DFT results

[r²SCAN] Cr2WTaP4 in Amm2, P = 3 GPa: lattice parameter along the a axis = 3.146 Å, b lattice parameter = 6.246 Å, c-axis lattice parameter = 11.00 Å, mass per unit volume = 9.105 g/cm3, average nearest-neighbor distance = 2.365 Å, shortest bond length from Cr to its first coordination sphere = 2.327 Å
[optB88-vdW] TiSiC2 in P3m1, +3% biaxial strain in the (0001) plane: average electron effective mass = 0.83 m₀
[EAM (force field)] Ni in Fm-3m: ΔE vs. BCC = -112.0 meV per atom
[GGA-PBE] MgBa2Ca2Pd3O8 in P4/mmm (remark: doubtful: it includes the strain energy of another functional's geometry): formation energy = -1.65 eV/atom
[AM05] ordered Pt2Ge0.5Si0.5 in Pmn21: DOS within ~0.4 eV of EF = 0.208 states/eV per atom
[GGA-PBE] La2PN in P4/mmm: C44 = 46.19 GPa
[GGA-PBE] VAl3N in Pm-3m: volume per atom = 13.0 Å^3/atom
[GGA-PBEsol] Sn2Co3Mn3 in P-4m2: lattice parameter along the a axis = 3.725 Å, c-axis lattice parameter = 7.692 Å, mass per unit volume = 9.011 g/cm3, average nearest-neighbor distance = 2.634 Å, shortest bond length from Sn to its first coordination sphere = 2.634 Å, maximum first-shell Sn–neighbour separation r_max = 2.711 Å